First-principles data

Crystal & System & Functional & Remark & ⁶⁷Zn quadrupolar coupling constant C_Q [MHz] \\
\hline
amorphous InGaZnO$_4$ with a low mass density of 5.24 g cm⁻³ & Zn atom (bonded to 4 O; to 3 O without the defect; 2.83 Å from the defect) at an O vacancy (charge +2; the missing O was bonded to 1 In, 1 Ga and 1 Zn; nearest metals Ga at 2.1 Å, In at 2.4 Å, Zn at 2.4 Å, Zn at 2.8 Å and In at 3.2 Å) & HSE06 on r2SCAN geometries & such values missed their lab check; a learned potential made the glass & -34.8 \\